Simulation summary

Calculations on oxygen adsorbed on Ru(0001) after dosing 3 L O$_{2}$ at 350 K with kinetic Monte Carlo on r2SCAN (VASP) yield an oxygen surface coverage of 0.087 ML.

With kinetic Monte Carlo on r2SCAN (VASP), we obtain for oxygen adsorbed on W(110) after dosing 100 L O$_{2}$ at 350 K an oxygen surface coverage of 0.73 ML.